Calculated properties

Task: estimate the r2SCAN+rVV10 result for tin carbide [R-3m].
Answer: formation enthalpy 0.80 eV atom⁻¹

Task: estimate the DFT-r2SCAN result for BaMn4F12 [P4/mmm].
Answer: formation enthalpy -3.11 eV atom⁻¹

Q: What does DFT-r2SCAN give for CrY6Ge [Pmc2_1]?
A: The formation enthalpy is -0.22 eV atom⁻¹.

Task: estimate the DFT-r2SCAN result for Fe4Lu2GeSiC2 [Pmma].
Answer: formation enthalpy -0.40 eV atom⁻¹

Task: estimate the r2SCAN+U+rVV10 result for CoInTeO5 [P-1].
Answer: formation enthalpy -1.39 eV atom⁻¹

Task: estimate the r2SCAN+U result for Cu2Ni2O5 [Pnnm].
Answer: formation enthalpy -0.74 eV atom⁻¹

Task: estimate the r2SCAN+U result for CoCuRbO2 [P2/c].
Answer: formation enthalpy -1.12 eV atom⁻¹

Q: What does HSE06+D3 give for MgGeO4H2 [Cm]?
A: The formation enthalpy is -1.82 eV atom⁻¹.

Q: What does DFT-r2SCAN give for V5CrGa3N3 [P3m1]?
A: The formation enthalpy is -0.77 eV atom⁻¹.

Q: What does DFT-r2SCAN give for Sr2ZnO3 [Pnma]?
A: The formation enthalpy is -2.53 eV atom⁻¹.

Q: What does DFT-r2SCAN give for HgBaGe2O6 [P-31m]?
A: The formation enthalpy is -1.67 eV atom⁻¹.

Task: estimate the r2SCAN+rVV10 result for Ag3SbO3 [C2/m].
Answer: formation enthalpy -0.83 eV atom⁻¹